First-principles data

With harmonic transition-state theory on optB88-vdW//rev-vdW-DF2, we obtain for the reaction ring-C5* → CCCCC* on Ru(0001) (ring-C5: a ring of bare carbon atoms) (remark: the same calculation in rev-vdW-DF2 missed its lab check on barriers) a base-10 logarithm of the forward reaction rate constant in s⁻¹ at 200 °C of 9.9, a base-10 logarithm of the forward reaction rate constant in s⁻¹ at 300 °C of 10.5, a base-10 logarithm of the forward reaction rate constant in s⁻¹ at 400 °C of 10.9 and a log10 k_r (s⁻¹) for the reverse reaction at 300 °C of -4.7.

With rev-vdW-DF2//r2SCAN+rVV10, we obtain for tricarbonyl(cycloheptatriene)molybdenum adsorbed on a full inhibitor layer of butanal (bound by butanal → C4H7O* + ½ H2; 5.6 per nm²) on clean TiN(100) (A = 1.78 nm² per cell) (remark: not checked against measurements; its electronic state is in doubt) a ΔE_ads for the molecularly adsorbed state (negative = stable) of -0.53 eV.

With optB86b-vdW on r2SCAN geometries, we obtain for Co migration by the vacancy mechanism in Nb (Im-3m) (on Nb's site, paired with a vacancy of Nb) (remark: not checked against measurements) a migration barrier in all three dimensions of 1.54 eV, a highest saddle-point energy for solute jumps, relative to the most stable solute–vacancy pair of 1.54 eV and a solute–vacancy binding energy (positive = attractive) of 0.32 eV.

Calculations on the dissociation of adsorbed HCl into adsorbed Cl and H on the Si-terminated (112) surface of tetragonal MoSi2 at an initial oxygen coverage of 14.5 atoms/nm² (in-plane cell area 1.24 nm²) with optB88-vdW//rev-vdW-DF2 (remark: the same calculation in rev-vdW-DF2 missed its lab check on clean surfaces' barriers; the surface itself rearranges; the layer rearranges into a higher form than its reference, and a lower one may exist; the layer has a lower arrangement that the search missed; may include a further rebuilding of the surface) yield an E_a of the reverse step, with the products adsorbed apart as the reference of 2.06 eV.

With G0W0@r2SCAN + r2SCAN relaxation energies, we obtain for Mo_{Al} in α-Al2O3 (R-3c) (remark: less sure for a partly filled d or f shell; an unsure finite-size correction; the host's gap may be too narrow; not converged with the cell's size; not checked against measurements) a (3+/2+) defect level above the top of the valence band of 2.15 eV.

With PBEsol on r2SCAN+rVV10 geometries, we obtain for La_Hf–V_O at the head-to-tail 90° (011) DW in o-HfO2 (Pca21) (a twin that exchanges b and c, by the operation (a,c,b), charge +1, defect at (0.5, 0, 0.5) and (0.25, -0.25, 0.75) of the non-polar parent's cell, 3-fold O site, one defect per 74 Å² of wall, wall moving with oxygen staying in its cation tetrahedron) (remark: not checked against measurements; the periodic cell distorts the wall's potential step; the wall slides freely from some places; only estimated from the clean wall's barrier; uncorrected for its images' field, which can attract the wall) an E_a for domain-wall motion past the defect (overall, easy direction) of 0.916 eV and an overall activation energy for the domain wall to cross the defect, harder direction of 1.187 eV.

Calculations on SiI(CH3)3* dissociation into SiI(CH3)2* and CH3* on Mo(110) with optB88-vdW//rev-vdW-DF2 (remark: the same calculation in rev-vdW-DF2 missed its lab check; the path may rise further; only an estimate, as no saddle converged; further bonds break past the saddle; the top lies below the separated reactants or products) yield an E_TS − E_IS, with the adsorbed reactant as initial state of 0.40 eV and a TS energy vs. gas-phase reactant of -0.77 eV.

With PBEsol ΔSCF on r2SCAN+rVV10 geometries, we obtain for a C atom (in C3H8AlO2; bonded to 3 H and C; one of 2 alike) of the adsorbed product of the step O-AlMe(OiPr)* + H2O → O-Al(OH)(OiPr)* + CH4 (earlier: AlMe2(OiPr) monomer binds at O-H and loses Me as CH4) on hydroxylated α-cristobalite SiO2(101) (single silanols, 4.9 OH/nm²) (surface concentration Γ = 0.61 nm⁻²) (remark: not checked against measurements; the product may have lower forms) a chemical shift of the C 1s binding energy against C with 3 H and one C as neighbours in the free AlMe2(OiPr) molecule of -0.26 eV.

With optB88-vdW//rev-vdW-DF2, we obtain for AlCl3F* dissociation to AlCl3* + F* on the RhAl(110) surface exposing both Al and Rh (remark: this method puts whole depositions too far uphill) a reaction energy for separately adsorbed reactants and products of 0.51 eV.

With B3LYP-D4/C-PCM, we obtain for the aqueous cleavage of the Hf-O bond of Hf(OH)3-OZr(OH)3 (a cluster model of doped or mixed HfO2) by acid hydrolysis with H3O⁺ (hydrolysis in 1 M etchant with 3 extra explicit solvent waters) (remark: this method missed its lab check; the metal has fewer neighbors than in many solids, so may react far more easily than its film; the metal may hold too few waters; ωB97M-V's barriers on metals are below measured ones; forms with a further bridge, which can be much lower, were left out) a Gibbs free energy increase at 25 °C between the two points that define the ωB97M-V barrier of 48.0 kJ mol⁻¹.

Calculations on the gas-phase reaction TiCl3(OEt) → TiHCl3 + MeCHO with transition-state theory on ωB97M(2)//PBE0-D3(BJ) (remark: not checked against measurements; the saddle lies below the separated products) yield a log10 of the high-pressure-limit rate constant in s⁻¹ at 200 °C of -12.9, a log10 of the high-pressure-limit rate constant in s⁻¹ at 300 °C of -8.2 and a log10 of the high-pressure-limit rate constant in s⁻¹ at 400 °C of -5.0.

Calculations on an O atom (bonded to 4 In; 3.60 Å from the defect) at interstitial H (charge +1; as a hydroxyl; nearest metals Ga at 2.4 Å, Zn at 2.7 Å, In at 2.7 Å, Ga at 2.8 Å and In at 3.0 Å) in amorphous In-Ga-Zn oxide (In:Ga:Zn = 1:2:1) with HSE06 on r2SCAN geometries (remark: such values missed their lab check; a learned potential made the glass) yield a ¹⁷O quadrupolar coupling constant C_Q of 2.34 MHz.

With PBE0-D3(BJ) on r2SCAN+rVV10 geometries, we obtain for the reaction Si-O + H2O → Si-OH + H-O of one molecule with one Si-O bond in amorphous Si40O70 cell representing SiOₓ at x = 1.75 (at one 1.64 Å bond picked for a low transition state and for a low product, with the attacked Si bonded to 3 O and 1 Si, and the leaving O to 2 Si at an angle of 139° to the bond) (remark: not checked against measurements; the glass is a bond-switching model) an encounter complex energy relative to the infinitely separated molecule and glass of -0.35 eV.

With RPBE at r2SCAN's lattice, we obtain for the Hf_{Ga}–C_{O} center in β-Ga2O3 (charge state -1, 6-fold coordinated Ga site and 4-fold coordinated O site, C1 symmetry) an interatomic distance d_C–Ga from the defect C, averaged over 2 adjacent Ga atoms of 1.888 angstrom.

Calculations on the reaction SiHCl3(g) → SiCl3* + H* (dissociative adsorption; SiCl3 goes to the C atom and H to the Si atom) at an atom of a step's edge and a top atom bonded to it (bare Si and bare C) on bilayer-stepped 4H-SiC(000-1), otherwise H-saturated (A = 2.62 nm² per surface cell) with r2SCAN+rVV10 (remark: this method missed its lab check on barriers) yield an E_a from the adsorbed state of 0.25 eV, a ΔE‡ measured from the infinitely separated reactants of -0.25 eV, a reverse activation barrier E_a(rev) of 2.95 eV and an energetic span of the reaction path (largest rise from any state to a later one) of 0.25 eV.

Calculations on the Cu_{i}–Ga_{Si} center in Si (charge 0, atom: Cu with 1 Ga at 2.39 Å and 9 Si at 2.47 to 2.81 Å, part of the defect) with PBEsol ΔSCF on r2SCAN geometries (remark: such values missed their lab check, which had only other elements; one k-point can split like atoms by about 0.3 eV) yield a Cu 2p BE shift referenced to the Cu_i defect with charge +1 of -0.57 eV.

With transition-state theory with Eckart tunneling on ωB97M-V//ωB97X-D3(BJ), we obtain for the gas-phase reaction HfCpCl3 + HOSiH2OSiH2OH → Hf(OSiH2OSiH2OH)Cl3 + CpH (second reactant: a molecular model of a pair of neighbouring silanols; surface modeled: silica) (remark: not checked against measurements; a proton relay through the neighboring OH wasn't searched, and can be far lower; another of the model's groups binds in the highest saddle, which may lie too low) a log₁₀ reaction probability per collision (100 °C, high-pressure limit) of -9.7, a log₁₀ reaction probability per collision (200 °C, high-pressure limit) of -9.4, a log₁₀ reaction probability per collision (300 °C, high-pressure limit) of -9.1 and a log₁₀ reaction probability per collision (400 °C, high-pressure limit) of -8.9.

With rev-vdW-DF2 on r2SCAN+rVV10 geometries, we obtain for the reaction Si-C + H2 → Si-H + H-C of one molecule with one Si-C bond in amorphous Si42C10O64 cell representing H-free SiOC with 9 at.% C (reaction at Si having 2 Si–O and 2 Si–C bonds, cleaving a representative 1.92 Å bond to C that is 4-fold coordinated by Si at 100°, 110° and 113° to the cleaved bond) (remark: not checked against measurements; the glass is a bond-switching model) an encounter complex energy relative to the infinitely separated molecule and glass of 1.51 eV.

Calculations on Cd_Au at the (111) intrinsic stacking fault in Au (Fm-3m) (referenced to the corresponding site in the bulk crystal) with PBEsol on rescaled r2SCAN geometries (VASP) (remark: not checked against measurements) yield a site energy ΔE in a hexagonal (ABA) stacking environment, 1.2 Å from the central plane of the planar defect of -0.054 eV and a site energy at 3.6 Å from the fault center (cubic stacking) of -0.029 eV.

With PBEsol on r2SCAN geometries, we obtain for an interstitial Pb in p-OSG (SiCOH), CH3/Si = 2/3 (q = +2, midgap Fermi level, mean over the most stable site in each supercell) (remark: not checked against measurements; the glass is a bond-switching model) a solution energy with bulk lead as the reference state of 3.46 eV and an incorporation energy relative to an isolated Pb atom of 0.11 eV.

Calculations on N_{O} in c-In2O3 (charge +3, spin 1, about C1 symmetry, nucleus: In with 5 O at 2.09 to 2.19 Å, 3.43 Å from the atom with the most spin) with r2SCAN on HSE06 geometries (remark: the isotropic part lacks core polarization) yield an indium-115 isotropic HFC constant of -5.32 MHz and an axial hyperfine parameter b for indium-115 (with A∥ = a + 2b) of 2.20 MHz.

With ωB97M-V//ωB97X-D3(BJ), we obtain for gas-phase bond cleavage in PtS2⁻ yielding PtS + S⁻ (remark: not checked against measurements; spin-contaminated) a dissociation energy at 0 K of 4.29 eV.

With optB88-vdW//rev-vdW-DF2, we obtain for the reaction Mo(NH)Cl2* → MoNCl2* + H* on Mo/N-terminated β-Mo2N(001) (remark: this method puts whole depositions too far uphill) a reaction energy for separately adsorbed reactants and products of -0.09 eV.

With DFT (LDA), we obtain for tetragonal (P42/nmc) ZrO2 with Y on 12.5% of the cation sites, Ce on 6.25% of the cation sites and compensating vacancies on 3.12% of the O sites (stress-free, one quasi-random Zr26Y4Ce2O62 cell) (remark: not checked against measurements) an average high-frequency dielectric constant ε_∞ of 5.54.